Computed values

With r2SCAN, we obtain for trigonal intermetallic Ti2Cu4Zn3 [P-3m1] a wavelength (dip in reflectance) of 420 nm and a reflectance (dip in reflectance) of 39 %.
With r2SCAN, we obtain for CaLaAgSi3 [Fmmm] an absorption of a small sphere in water (400 to 700 nm) of 12 μm²/μm³ and an absorption of a small sphere in water (700 to 1350 nm) of 7.1 μm²/μm³.